Simulation summary

Within r2SCAN+rVV10, the reaction [C2H5O]* + Mo(cht)(CO)3 → [C2H5O]Mo(cht)(CO)2* + CO (Mo(cht)(CO)3 = tricarbonyl(cycloheptatriene)molybdenum) at a full inhibitor layer of ethanol (bound by EtOH + OH* → C2H5O* + H2O; 5.4 per nm²) on amorphous Al2O3 surface bearing 7.2 OH groups per nm² (A = 1.11 nm² per cell) (remark: not checked against measurements; a spectator ligand has slipped on or left its metal; an unconfirmed saddle; one patch of a glass that a learned potential made; the slab has a lower form) is found to have a transition-state energy (relative to the separated reactants) of 1.77 eV and an activation barrier (from the adsorbed state) of 2.45 eV.
Within ωB97M-V//ωB97X-D3(BJ), the gas-phase dissociation InF3(SMe2) → InF2(SMe2) + F (remark: not checked against measurements) is found to have a bond dissociation energy at 0 K of 4.71 eV.
An O atom (in C9H21O3Ti; bonded to C and Ti) of the adsorbed product of the step O-H* + Ti(OiPr)4 → O-Ti(OiPr)3* + iPrOH on hydroxylated monoclinic HfO2 (-111) facet with 2.3 terminal OH and 2.3 μ-OH groups per nm² (adsorbate coverage of 0.76 per nm²) was studied in HSE06 ΔSCF on r2SCAN+rVV10 geometries (remark: not checked against measurements; the product may have lower forms), where its core-level O 1s binding-energy shift (relative to O bonded to C and Ti in gaseous Ti(OiPr)4) equals -0.28 eV.
Within rev-vdW-DF2//r2SCAN+rVV10, the reaction Y(acac)2* + F* + Sn(acac)2(g) → Y(acac)3* + SnF(acac)(g) at a top Y atom (originally bonded to 8 F) on YF3(010) (surface area of 1.66 nm² per cell) (remark: not checked against measurements; a state may be metastable) is found to have a reaction energy of the ligand's uptake of 0.39 eV.
Within r2SCAN+rVV10//rev-vdW-DF2, Br loss from SiBrCl* to give SiCl* and Br* on the Si-terminated (10-11) facet of hexagonal-phase MoSi2 (remark: not checked against measurements; the surface itself rearranges) is found to have a reaction energy (each species adsorbed separately) of -0.66 eV.
Within r2SCAN, an O atom (bonded to 1 In and 2 Ga; 2.71 Å from the defect) at an O vacancy holding one H (charge -1; as H on metal; the missing O was bonded to 1 In and 2 Ga; nearest metals Ga at 1.8 Å, Ga at 1.8 Å, In at 2.1 Å, Ga at 3.6 Å and Ga at 3.6 Å) in a-In–Ga–Zn–O with cation ratio In:Ga:Zn = 2:3:1 (remark: not checked against measurements; a learned potential made the glass; it may ionize in a larger cell; metals trap two of the electrons, and in HSE06 such forms are almost never as stable as charge +1; without the cell's charged background, about 0.2 eV higher per unit of positive charge; with the core hole its sign may differ) is found to have an initial-state O 1s binding-energy shift (relative to its element's mean in the defect-free film) of -0.46 eV and an initial-state O 1s binding-energy shift (relative to the same atom without the defect) of -0.21 eV.
Within DD-r2SCAN, the N_Al defect in wurtzite AlN (No. 186) (net magnetization 2 μB (q = -2), 1 μB (q = -3), metastable geometry for q = -3) (remark: such values missed their lab check) is found to have an emission width at 0 K (hole capture at charge -3) of 0.62 eV.
a supported Pt_4 cluster on bare TiN(111), Ti-terminated (lowest-energy structure found, unreacted with the surface) was studied in r2SCAN+rVV10 (remark: this method missed its lab check; a larger cell may hold a lower, longer shape; the program warned about an electronic state; the slab's magnetism may be an artefact), where its energy to detach one atom as an isolated adatom equals 0.28 eV.
Within B3LYP-D4/C-PCM with no outer waters, [Pb(C2H2N3)(H2O)3]⁺(aq) (distorted seesaw, singlet, ligand bound by 1 ring N; ligand, in any protonation state: 1,2,4-triazole) is found to have a bond length from Pb to the ligand's ring N of 2.399 Å, a shortest bond length from Pb to water of 2.477 Å and a longest bond length from Pb to water of 2.610 Å.
Within ωB97X-D3(BJ), gaseous InFBr2 (name: dibromofluoroindium) is found to have a Hirshfeld charge on the In atom of 0.68 e, a Hirshfeld charge on the F atom of -0.35 e and a Hirshfeld charge on each Br atom of -0.17 e.
Within transition-state theory on HSE06-D3(BJ)//r2SCAN+rVV10 with a ωB97M-V cluster correction, the etch step (*O)3SiCl + HF(g) → (*O)3SiF + HCl(g) (HF replacing Cl) on α-cristobalite SiO2(101) with 4.9 Cl per nm² (1.63 nm² cell) (remark: r2SCAN+rVV10 missed its lab check on barriers) is found to have a log10 of the rate of crossing the barrier in s⁻¹ (from the gas at 1 Torr, per free site, 25 °C) of -17.7, a log10 of the rate of crossing the barrier in s⁻¹ (from the gas at 1 Torr, per free site, 250 °C) of -9.0, a log10 of the rate of crossing the barrier in s⁻¹ (from the gas at 1 Torr, per free site, 600 °C) of -4.3 and a log10 of the rate constant of crossing the barrier in s⁻¹ (from the adsorbed state, 25 °C) of -11.1.
Within LDA, a two-layer H-MoTe2 slab in parallel orientation shearing from AbA-BcB to AbA-CaC stacking order (compressed along the stacking direction at 0.5 GPa, stacking written bottom first, anions in caps) (remark: not checked against measurements) is found to have a lattice constant (fixed at the lone layer's) of 3.465 Å, a change in the electrostatic potential step (vacuum above minus below) of 155.9 mV, a switchable 2D polarization (half the magnitude of the change in the vertical dipole per area) of 0.690 pC/m, a sliding barrier of 32.23 meV per unit cell, a sliding barrier per area of 3.100 meV/Å² and a peak interlayer shear stress of 791 MPa.
Within optB88-vdW//rev-vdW-DF2, loss of hydrogen to the surface, cyclo[C(CH2CH3)(SiH)CHCHCHCH]* → cyclo[C(CH2CH3)(Si)CHCHCHCH]* + H*, on Ru/Si-terminated CsCl-type RuSi(110) (remark: the same calculation in rev-vdW-DF2 missed its lab check) is found to have an activation barrier from the adsorbed reactant of 0.69 eV.
Within harmonic transition-state theory on r2SCAN+rVV10//rev-vdW-DF2, the reaction MoH2Cp2* → MoH2(Cp)* + (Cp)* on Mo(110) precovered with 6.8 O per nm² (in-plane cell area 1.75 nm²) (remark: the same calculation in rev-vdW-DF2 missed its lab check on clean surfaces' barriers; may be too fast, as any rise to the separated fragments isn't counted) is found to have a log10 of the forward rate constant in s⁻¹ (200 °C) of 12.5, a log10 of the forward rate constant in s⁻¹ (300 °C) of 12.5, a log10 of the forward rate constant in s⁻¹ (400 °C) of 12.6 and a log10 of the reaction probability per collision from the gas (300 °C, if the layer doesn't block it) of 0.0.
diffusion of the Ni vacancy along the Σ3 (111)[1-10] symmetric tilt grain boundary in CsCl-type NiAl was studied in RPBE (remark: not checked against measurements), where its migration barrier (along [1-10]) equals 1.97 eV, its migration barrier (along [11-2]) equals 1.97 eV, its migration barrier in the easiest direction minus the bulk's equals -0.41 eV and its migration barrier in the easiest direction minus the bulk's, plus the segregation energy equals -0.59 eV.
Randomly distributed substitutional Ca on Si sites in CaSi2 (No. 166) (concentration 9% on the silicon sublattice, 6.1 per 100 sites overall, frozen ions, orientationally averaged) was studied in r2SCAN + Kubo-Greenwood on PBEsol geometries (remark: not checked against measurements; the true value may be far higher, owing to localization; the lattice partly rebuilt itself on relaxing; a cell changed shape, which a film might not allow), where its residual resistivity equals 494 μΩ cm and its residual resistivity per defect concentration equals 82 μΩ cm per % of sites.